crystal & system & method & remark & result \\
\hline
the reaction AlH(CH3)2Cl* → AlH(CH3)2* + Cl* on Al/Ru-terminated RuAl(110) & - & harmonic transition-state theory on r2SCAN+rVV10//rev-vdW-DF2 & the same calculation in rev-vdW-DF2 missed its lab check on barriers; the saddle is mainly another motion than the bond's breaking; the slab's lower magnetic state isn't used; further bonds break past the saddle & log10 of the forward rate constant in s⁻¹ (200 °C) 13.0; log10 of the forward rate constant in s⁻¹ (300 °C) 13.0; log10 of the forward rate constant in s⁻¹ (400 °C) 13.0; log10 of the backward rate constant in s⁻¹ (300 °C, per site at unit coverages) 8.3 \\
reaction Rh(acac)(cod)* → Rh(cod)* + acac* on Rh(211) precovered with 5.6 CH3 per nm² & 1.78 nm² cell, acac: acetylacetonate, cod: 1,5-cyclooctadiene & harmonic transition-state theory on optB88-vdW//rev-vdW-DF2 & the same calculation in rev-vdW-DF2 missed its lab check on clean surfaces' barriers; the barrier may be too high, as the path starts above the reactants' lowest state; DFT didn't follow the whole path; may be too fast, as any rise to the separated fragments isn't counted & log10 of the forward rate constant in s⁻¹ (200 °C) 11.1; log10 of the forward rate constant in s⁻¹ (300 °C) 11.5; log10 of the forward rate constant in s⁻¹ (400 °C) 11.9; log10 of the reaction probability per collision from the gas (300 °C, if the layer doesn't block it) 0.0 \\
reaction Ru(cymene)(chd)* → Ru(cyclo[CH2CHCHCHCHCH])(cymene)* + H* on Ru(10-15) precovered with 0.6 cymene per nm² & 1.69 nm² cell, chd: 1,3-cyclohexadiene, cymene: p-cymene & harmonic transition-state theory on optB88-vdW//rev-vdW-DF2 & the same calculation in rev-vdW-DF2 missed its lab check on clean surfaces' barriers; an adsorbate's ring lies on the surface, and has nearly left its metal; it may split as it lands; the barrier may be far too high, as the path may not begin at the reactant's lowest pose; the layer rearranges into a higher form than its reference, and a lower one may exist; the search may have missed a lower arrangement of the layer; may be too fast, as any rise to the separated fragments isn't counted & log10 of the forward rate constant in s⁻¹ (200 °C) 7.0; log10 of the forward rate constant in s⁻¹ (300 °C) 8.1; log10 of the forward rate constant in s⁻¹ (400 °C) 8.9 \\
the reaction Co(Me-amd)2* + H* → Co(Me-amd)* + HMe-amd* on Co/Si-terminated CoSi(100) precovered with 10.2 H per nm² & 1.56 nm² cell, HMe-amd: N,N'-dimethylacetamidine, Me-amd: N,N'-dimethylacetamidinate & harmonic transition-state theory on r2SCAN+rVV10//rev-vdW-DF2 & the same calculation in rev-vdW-DF2 missed its lab check on clean surfaces' barriers; the energy of spin polarization is rev-vdW-DF2's; a lower minimum lies just before the saddle; DFT didn't follow the whole path; the slab's lower magnetic state isn't used; may be too fast, as any rise to the separated fragments isn't counted & log10 of the forward rate constant in s⁻¹ (200 °C, per site at unit coverages) -0.2; log10 of the forward rate constant in s⁻¹ (300 °C, per site at unit coverages) 2.3; log10 of the forward rate constant in s⁻¹ (400 °C, per site at unit coverages) 4.0 \\
dissociation of adsorbed (CH3)2NNH2 into adsorbed CH3N(CH2)NH2 and H on CO-precovered Ir(111) (7.8 CO per nm²) & supercell area of 1.03 nm² & harmonic transition-state theory on rev-vdW-DF2 & this method missed its lab check on clean surfaces' barriers; the layer rearranges into a higher form than its reference, and a lower one may exist; may be too fast, as any rise to the separated fragments isn't counted & log10 of the forward rate constant in s⁻¹ (200 °C) 2.5; log10 of the forward rate constant in s⁻¹ (300 °C) 4.3; log10 of the forward rate constant in s⁻¹ (400 °C) 5.6 \\
the reaction Mo(PhEt)2* + O* → Mo(PhEt)* + cyclo[C(CH2CH3)(O)CHCHCHCHCH]* on Mo(321) precovered with 7.8 O per nm² & 1.67 nm² cell, PhEt: ethylbenzene & harmonic transition-state theory on rev-vdW-DF2 & this method missed its lab check on clean surfaces' barriers; a pose with a barely broken bond is lower; an adsorbate's ring lies on the surface, and has nearly left its metal; an adsorbed state may be short-lived; the layer rearranges into a higher form than its reference, and a lower one may exist; the barrier may be far too high, as the path may not begin at the reactant's lowest pose; the path may rise further; the barrier may be too low, as DFT didn't follow the whole path; a lower path may have been missed; only an estimate, as no saddle converged; may be too fast, as any rise to the separated fragments isn't counted & log10 of the forward rate constant in s⁻¹ (200 °C, per site at unit coverages) -34.7; log10 of the forward rate constant in s⁻¹ (300 °C, per site at unit coverages) -26.7; log10 of the forward rate constant in s⁻¹ (400 °C, per site at unit coverages) -21.1 \\
decomposition of adsorbed SiH3CH2CHCH2 to adsorbed CH2CHCH2 and adsorbed SiH3 on Co/Si-terminated CoSi2(110) & - & harmonic transition-state theory on RPBE//rev-vdW-DF2 & the path may rise further; it probably has a faster way to split; only an estimate, as no saddle converged & log10 of the forward rate constant in s⁻¹ (200 °C) -1.4; log10 of the forward rate constant in s⁻¹ (300 °C) 1.0; log10 of the forward rate constant in s⁻¹ (400 °C) 2.6; log10 of the backward rate constant in s⁻¹ (300 °C, per site at unit coverages) -0.4; log10 of the reaction probability per collision from the gas (300 °C) -13.1 \\
AlClI2* → AlClI* + I* on the Al-terminated NiAl(100) surface & - & harmonic transition-state theory on rev-vdW-DF2 & this method missed its lab check on barriers; no saddle, as the path falls straight to the products & log10 of the forward rate constant in s⁻¹ (200 °C) 12.9; log10 of the forward rate constant in s⁻¹ (300 °C) 12.8; log10 of the forward rate constant in s⁻¹ (400 °C) 12.8; log10 of the backward rate constant in s⁻¹ (300 °C, per site at unit coverages) 10.9; log10 of the reaction probability per collision from the gas (300 °C) 0.0 \\
reaction Ti(CH3CH(CH3)O)2* → Ti(CH3CH(CH3)O)* + CH3CH(CH3)O* on Si/Ti-terminated C54-TiSi2(131) (axes a < b < c) & - & harmonic transition-state theory on optB88-vdW//rev-vdW-DF2 & the same calculation in rev-vdW-DF2 missed its lab check on barriers & log10 of the forward rate constant in s⁻¹ (200 °C) -3.2; log10 of the forward rate constant in s⁻¹ (300 °C) -0.2; log10 of the forward rate constant in s⁻¹ (400 °C) 1.9; log10 of the backward rate constant in s⁻¹ (300 °C, per site at unit coverages) 8.2 \\
HCN(ads) → CN(ads) + H(ads) on Al/Cu-terminated η2-CuAl(001) in the b < c < a axis setting & - & harmonic transition-state theory on optB88-vdW//rev-vdW-DF2 & the same calculation in rev-vdW-DF2 missed its lab check on barriers & log10 of the forward rate constant in s⁻¹ (200 °C) 7.0; log10 of the forward rate constant in s⁻¹ (300 °C) 8.1; log10 of the forward rate constant in s⁻¹ (400 °C) 8.8; log10 of the backward rate constant in s⁻¹ (300 °C, per site at unit coverages) 5.1; log10 of the reaction probability per collision from the gas (300 °C) 0.0 \\
Hf(CH3)* + H* → Hf* + CH4* on Hf/N-terminated HfN(100) & - & harmonic transition-state theory on rev-vdW-DF2 & this method missed its lab check on barriers; the saddle is only one stage's, and another may be higher; a lower minimum lies just before the saddle; DFT didn't follow the whole path & log10 of the forward rate constant in s⁻¹ (200 °C, per site at unit coverages) 1.1; log10 of the forward rate constant in s⁻¹ (300 °C, per site at unit coverages) 3.3; log10 of the forward rate constant in s⁻¹ (400 °C, per site at unit coverages) 4.9 \\